First-principles data

## SnCu₂S₃ (Imm2, No. 44), +1% biaxial strain in the (001) plane
rSCAN results
DOS near E_F (about ±0.2 eV): 0.046 states/eV per atom

## ordered Al₀.₅In₀.₅Sc (Pmmm, No. 47), on the lattice of MgSc2In
HSE06 results
DOS near E_F (about ±0.2 eV): 0.589 states/eV per atom
average Fermi velocity: 3.973 10⁵ m/s

## MgNi2Al (P4/mmm)
AM05 results
DOS near E_F (about ±0.2 eV): 0.535 states/eV per atom
average Fermi velocity: 4.917 10⁵ m/s
polycrystalline shear modulus in the Voigt-Reuss-Hill approximation: 55.95 GPa
Hill Young's modulus E_H: 145.5 GPa
elastic constant C11: 162.5 GPa
elastic constant C12: 100.6 GPa

## PtSnS₂Te₂ (P2/m, No. 10), -3.6% uniaxial strain along [100], other dimensions held
HSE06+D3(BJ) results
DOS near E_F (about ±0.2 eV): 0.091 states/eV per atom

## ZnRuZr₂ (P4/mmm, No. 123), on the lattice of Ti2RuZn
vdW-DF3-opt1 results
DOS near E_F (about ±0.2 eV): 0.459 states/eV per atom
average Fermi velocity: 3.944 10⁵ m/s

## Ir₅V (Cmmm, No. 65)
PBEsol results
DOS near E_F (about ±0.2 eV): 0.651 states/eV per atom
polycrystalline shear modulus in the Voigt-Reuss-Hill approximation: 229.8 GPa
Hill Young's modulus E_H: 569.3 GPa
Hill-averaged Poisson ratio: 0.239
aggregate compressional wave velocity V_P: 5.741 km s⁻¹
transverse wave speed c_T in a polycrystalline solid: 3.363 km s⁻¹

## Hf₂O (P-3m1, No. 164)
HSE06 results
DOS near E_F (about ±0.2 eV): 0.182 states/eV per atom
average Fermi velocity: 8.106 10⁵ m/s

## ScTaGa (P4/nmm)
WC results
remark: doubtful
DOS near E_F (about ±0.2 eV): 0.607 states/eV per atom

## TiCuAl2 (P4/mmm)
OFR2 results
DOS near E_F (about ±0.2 eV): 0.458 states/eV per atom
average Fermi velocity: 4.653 10⁵ m/s

## SnIn₂Sr₃Ge (Imm2, No. 44), on the lattice of Sr3Al2SnGe
HSE06 results
DOS near E_F (about ±0.2 eV): 0.240 states/eV per atom

## V2CSn MAX phase (P63/mmc)
AM05 results
DOS near E_F (about ±0.2 eV): 0.731 states/eV per atom

## GeTi₃C₃Sn (Amm2, No. 38)
r²SCAN results
DOS near E_F (about ±0.2 eV): 0.390 states/eV per atom

## Mo₂Ta (Cmcm, No. 63)
OFR2 results
DOS near E_F (about ±0.2 eV): 0.458 states/eV per atom

## Sn₂AuCu₂Ag (I4mm, No. 107), +1.8% shear strain between [110] and [001]
r²SCAN results
DOS near E_F (about ±0.2 eV): 0.296 states/eV per atom
strain energy E_s: 0.376 meV per atom
shearing stress (τ): 0.358 GPa

## Sc₂Se (P6₃/mmc, No. 194)
r2SCAN+rVV10 results
DOS near E_F (about ±0.2 eV): 1.728 states/eV per atom

## AuRh₂Ge (P4/mmm, No. 123)
MS-B86bl results
DOS near E_F (about ±0.2 eV): 0.708 states/eV per atom
average Fermi velocity: 3.024 10⁵ m/s

## Ga₂CoRu (P4/mmm, No. 123)
PBEsol results
DOS near E_F (about ±0.2 eV): 0.563 states/eV per atom
average Fermi velocity: 3.980 10⁵ m/s
polycrystalline shear modulus in the Voigt-Reuss-Hill approximation: 105.8 GPa
Hill Young's modulus E_H: 272.6 GPa
elastic constant C11: 362.1 GPa
elastic constant C12: 119.0 GPa

## Sn₂Al₃ZnCa₃ (P-62m, No. 189)
r²SCAN results
DOS near E_F (about ±0.2 eV): 0.329 states/eV per atom

## MgSc2Pt2 (Immm)
HSE06 results
DOS near E_F (about ±0.2 eV): 0.588 states/eV per atom

## Fe₂Pb₂OS₂F₂ (I4/mmm, No. 139), -2% biaxial strain in the (001) plane
r²SCAN results
remark: doubtful: the run may have ended in a false, metastable or unconverged electronic or spin state
DOS near E_F (about ±0.2 eV): 0.222 states/eV per atom
DOS spin polarization near E_F: -99.00 %

## AlCuPtRu (F-43m, No. 216)
HISS results
DOS near E_F (about ±0.2 eV): 0.448 states/eV per atom
average Fermi velocity: 7.699 10⁵ m/s
polycrystalline shear modulus in the Voigt-Reuss-Hill approximation: 111.5 GPa
Hill Young's modulus E_H: 287.1 GPa
elastic constant C11: 333.8 GPa
elastic constant C12: 170.9 GPa

## BiCoTe (Pmn2₁, No. 31)
HSE06 results
DOS near E_F (about ±0.2 eV): 0.217 states/eV per atom

## rock-salt ZrC (Fm-3m), +2% uniaxial strain along [111], other dimensions held
LDA results
DOS near E_F (about ±0.2 eV): 0.158 states/eV per atom
average Fermi velocity: 5.298 10⁵ m/s

## AlSc₂ (I4/mmm, No. 139)
revTPSS results
DOS near E_F (about ±0.2 eV): 0.953 states/eV per atom
average Fermi velocity: 2.581 10⁵ m/s

## Zn₂Ni₃W (P4/mmm, No. 123)
rev-vdW-DF2 results
DOS near E_F (about ±0.2 eV): 0.535 states/eV per atom

## BaPdSnSi2 (I4mm), +1.5% shear strain between [001] and [110]
OFR2 results
DOS near E_F (about ±0.2 eV): 0.359 states/eV per atom
strain energy E_s: 0.797 meV per atom
shearing stress (τ): 0.697 GPa

## BeSiB (F-43m, No. 216), on the lattice of BeAlB
AM05 results
DOS near E_F (about ±0.2 eV): 0.364 states/eV per atom
average Fermi velocity: 9.686 10⁵ m/s
Drude plasma energy ħω_p averaged over directions: 9.877 eV
bulk resistivity × MFP, directional mean: 5.342 10⁻¹⁶ Ω m²

## PtSr₂Ge (Amm2, No. 38)
HSE06 results
DOS near E_F (about ±0.2 eV): 0.397 states/eV per atom
average Fermi velocity: 3.936 10⁵ m/s

## Y₄Lu (I4/m, No. 87), on the lattice of LaY4
rev-vdW-DF2 results
DOS near E_F (about ±0.2 eV): 1.657 states/eV per atom

## HgCs₂I (Cmcm, No. 63)
HSE06 results
remark: doubtful
DOS near E_F (about ±0.2 eV): 0.430 states/eV per atom

## Nb5Mo3 (P4/mmm), at 4.5 GPa
WC results
DOS near E_F (about ±0.2 eV): 0.735 states/eV per atom

## Sn₃InAu₄ (Pmm2, No. 25)
LDA results
DOS near E_F (about ±0.2 eV): 0.338 states/eV per atom